DFT results

compound; symmetry; case; functional; remark; result
NiSi4Ti; R-3m; uniaxial strain ∥ [11-20]: +1%; GGA-PBE; -; density of states within about 0.2 eV of the Fermi level 0.345 states/eV per atom
AuCu2RhZn4; Pmmm; -; GGA-PBEsol; -; density of states within about 0.2 eV of the Fermi level 0.337 states/eV per atom
Se3Sr2Te3Zr2; Amm2; -; LDA (VWN); -; density of states within about 0.2 eV of the Fermi level 0.210 states/eV per atom
Mo3CrN4; P-3m1; -0.8% uniaxial strain along [1-100]; GGA-PBE; -; density of states within about 0.2 eV of the Fermi level 0.572 states/eV per atom
LiAl3; P63/mmc; on the lattice of LiZn3; GGA-PBE; doubtful; density of states within about 0.2 eV of the Fermi level 0.342 states/eV per atom
CSi2Sn; Pmm2; -; optB86b-vdW; -; "density of states within about 0.2 eV of the Fermi level 0.260 states/eV per atom; mean Fermi velocity 8.280 10⁵ m/s"
MoN; P63/mmc; -; TPSS; -; density of states within about 0.2 eV of the Fermi level 0.370 states/eV per atom
CHf2N4Nb3; Cm; shear strain of +3% between the [001] and [010] directions; GGA-PBEsol; -; "density of states within about 0.2 eV of the Fermi level 0.359 states/eV per atom; energy relative to the unstrained cell 6.625 meV/atom; shear stress 6.369 GPa"
Al2Mo3Nb3; R32; -; GGA-PBEsol; -; density of states within about 0.2 eV of the Fermi level 0.940 states/eV per atom
NW; P63/mmc; -; GGA-PBE; -; density of states within about 0.2 eV of the Fermi level 0.409 states/eV per atom
H2Zr; Fm-3m; constrained to the TiH2 lattice; DFT-LDA; -; "density of states within about 0.2 eV of the Fermi level 0.354 states/eV per atom; mean Fermi velocity 3.197 10⁵ m/s; elastic constant C11 243.1 GPa; elastic constant C12 438.6 GPa; elastic constant C44 -96.38 GPa"
GaInNSb; R3m; -; SCAN; -; "density of states within about 0.2 eV of the Fermi level 0.202 states/eV per atom; mean Fermi velocity 4.441 10⁵ m/s"
S2Te2VW; P-6m2; -; r²SCAN+rVV10; -; "density of states within about 0.2 eV of the Fermi level 0.212 states/eV per atom; spin polarisation near the Fermi level -73.08 %; largest spin moment on one atom 1.010 μB"
LiW; Pmma; -; r2SCAN meta-GGA; -; "density of states within about 0.2 eV of the Fermi level 0.600 states/eV per atom; mean Fermi velocity 4.705 10⁵ m/s"
BaH3In; Pm-3m; -; GGA-PBE; -; density of states within about 0.2 eV of the Fermi level 0.391 states/eV per atom
Hg2MgO4Zn; Pmmm; pressurized to 3 GPa; GGA-PBEsol; -; density of states within about 0.2 eV of the Fermi level 0.164 states/eV per atom